With ωB97X-D3(BJ), we obtain for gaseous RhCp(CO)(thf)⁻ (doublet, in loosely held pieces, anion of: carbonyl(cyclopentadienyl)(tetrahydrofuran)rhodium) a Hirshfeld charge on Rh of 0.06 e and a Hirshfeld N_α − N_β for the Rh atom of 0.76.